Simulation summary

r2SCAN gives tetragonal Cs3Ag2Cl3Br2(100) surface (I4/mmm) (d_slab = 10.2 Å) a calculated E_gap of 2.79 eV.

r2SCAN predicts that a neutral missing Sb atom (VSb) in tetragonal Ba2Zn2AsSbF2 (P4mm) (32-atom supercell, referenced to the pure elements) has an E_f of 2.35 eV.

r2SCAN predicts that Pb incorporated on the Ta sublattice (PbTa) in trigonal Ta2NbB6 (P-31m) (substituted fraction x = 1/6) has a ΔE_sub of 8.14 eV.

HISS predicts that tetragonal WSi (P4/nmm) has a DOS near EF (about ±0.2 eV) of 0.183 states/eV per atom and a mean Fermi speed of 5.880 10⁵ m/s.

HSE06 gives monoclinic K2OsBr6(001) surface (C2/m) (d_slab = 11.9 Å) a magnetic moment of 0.22 μ_B/atom.

r2SCAN predicts that orthorhombic Ti3TaW4(100) surface (Cmm2) (d_slab = 4.7 Å) has a DOS near EF (about ±0.2 eV) of 1.023 states/eV per atom.

AM05 gives Mn substituting for W in WAl3 (Pmm2) (1 in 8) a DOS near EF (about ±0.4 eV) of 0.367 states/eV per atom, a spin polarization P close to the Fermi level of -4.17 %, a cell spin magnetic moment of 2.24 Bohr magnetons and a largest single-site spin moment (m_max) of 2.269 Bohr magnetons.

PET-OMat-S (machine-learned potential) predicts that rhombohedral AgBS2 (R3c) (remark: doubtful: it relaxed to a cell whose proportions differ from the given one's by over 8%) has a compression modulus of 28 GPa.

HSE06 predicts that niggliite (PtSn) has a DOS near EF (about ±0.4 eV) of 0.279 states/eV per atom.

AK13 gives Re substituting for Mn in Sr3Mn2O7 (I4/mmm) (1 in 8) (remark: not the ground state; doubtful) a cell spin magnetic moment of 22 Bohr magnetons and a largest single-site spin moment (m_max) of 3.239 Bohr magnetons.

HSE06 gives monoclinic ordered Ga3.5Al0.5N3P (Cm) a calculated widest gap in the density of states around EF of 0.791 eV and a calculated HOMO-LUMO gap of 0.791 eV.

HISS gives hexagonal ordered Hf2In0.5Ga0.5N(11-20) surface (P-6m2) (d_slab = 8.0 Å) a calculated E_gap of 0.00 eV.